{"compound": "near-interfacial Zn_i defect in an a-HfO2/a-In3GaZn2O8 stack", "system": "7.0 Å into the amorphous In3GaZn2O8 from interface 2, bonded to 4 O at charge +2", "method": "r²SCAN", "remark": "one site in one model; shallow levels aren't counted", "stable charge q between the valence and conduction band edges of a-In3GaZn2O8 [e]": 2}